Computed values

Compound, Space group, System, Theory, Mean distance to the nearest neighbour [Å], Mean distance from the Ga site to its 12 nearest neighbours [Å]
LiGa3, "Pm-3m, #221", on the lattice of LiAl3, r²SCAN, 2.829, 2.829